Calculated properties

According to r2SCAN+rVV10, the ligand transfer F* + AlCl(CH3)2 → Cl* + AlF(CH3)2, which hands Cl to a top Ga atom (originally bonded to 5 F) on GaF₃(011̄2) surface at its five-coordinated site (2.01 nm² supercell) (remark: the ligand ends on another atom) has a Cl-Ga distance in the product between the atoms that were meant to bond of 3.86 Å.